Simulation summary

compound	case	functional	remark	result
formation of cyclo[C(CH<sub>2</sub>CH<sub>2</sub>)CH(O)CHCHCHCH]* and H* from cyclo[C(CH<sub>2</sub>CH<sub>3</sub>)CH(O)CHCHCHCH]* on the Ru(10-15) facet	-	r2SCAN+rVV10//rev-vdW-DF2	the same calculation in rev-vdW-DF2 missed its lab check	energy barrier for the surface reaction from the adsorbed initial state 0.45 eV
Al(CH<sub>3</sub>)<sub>3</sub>I* dissociation into Al(CH<sub>3</sub>)<sub>2</sub>I* and CH<sub>3</sub>* on Mo(110)	-	r2SCAN+rVV10//rev-vdW-DF2	the same calculation in rev-vdW-DF2 missed its lab check; an adsorbate has partly split; a pose with a barely broken bond is lower; a reactant or product has no intact minimum; further bonds break past the saddle	energy barrier for the surface reaction from the adsorbed initial state 0.41 eV
the reaction SiCl2N(C(CH3)(NCH(CH3)2))(CH(CH3)2)* → iPr-amd* + SiCl2* on Si-terminated CoSi2(111)	iPr-amd: N,N'-diisopropylacetamidinate	rev-vdW-DF2	this method missed its lab check	energy barrier for the surface reaction from the adsorbed initial state 0.98 eV
decomposition of surface-bound SiH<sub>4</sub> to surface-bound SiH<sub>3</sub> and H on Rh(111) with 7.0 coadsorbed Cl atoms per nm²	1.01 nm² cell	r2SCAN+rVV10//rev-vdW-DF2	the same calculation in rev-vdW-DF2 missed its lab check on clean surfaces' barriers; an adsorbed state may be short-lived; it may split as it lands; the slab's lower magnetic state isn't used	energy barrier for the surface reaction from the adsorbed initial state 0.04 eV
hydrogen transfer from adsorbed CH<sub>3</sub>NH to the Si-terminated (10-11) surface of hexagonal MoSi<sub>2</sub> to form adsorbed CH<sub>2</sub>NH	-	RPBE//rev-vdW-DF2	-	energy barrier for the surface reaction from the adsorbed initial state 1.57 eV
reaction Ni(CO)4* → Ni(CO)3* + CO* on Ni/Si-terminated NiSi(111) precovered with 2.6 H per nm²	1.16 nm² cell	rev-vdW-DF2	this method missed its lab check on clean surfaces' barriers; an adsorbed state may be short-lived; only an estimate, as no saddle converged	energy barrier for the surface reaction from the adsorbed initial state 0.04 eV
reaction Ti(CH3)Cp2* → Ti(CH3)(Cp)* + (Cp)* on Si-terminated C54-TiSi2(111)	-	optB88-vdW//rev-vdW-DF2	the same calculation in rev-vdW-DF2 missed its lab check; a much lower path may exist; DFT didn't follow the whole path	energy barrier for the surface reaction from the adsorbed initial state 1.45 eV
the reaction CHNCH* → CHNC* + H* on Ir(111)	-	RPBE//rev-vdW-DF2	-	energy barrier for the surface reaction from the adsorbed initial state 0.69 eV
the reaction SiFCH3* → SiCH3* + F* on Si-terminated IrSi(011) (axes b < a < c)	-	optB88-vdW//rev-vdW-DF2	the same calculation in rev-vdW-DF2 missed its lab check	energy barrier for the surface reaction from the adsorbed initial state 0.53 eV
reaction Ni(Me-amd)2* → Ni(Me-amd)* + Me-amd* on Si-terminated NiSi2(111)	Me-amd: N,N'-dimethylacetamidinate	rev-vdW-DF2	this method missed its lab check	energy barrier for the surface reaction from the adsorbed initial state 0.48 eV; apparent activation energy relative to the gas-phase reactant -3.48 eV